Calculated properties

Within r2SCAN+rVV10 with the RPA's correction, a neutral Al monovacancy in Al₄Sb₃As (No. 215) is found to have a formation energy of a neutral Al vacancy including the random phase approximation correction of 3.79 eV.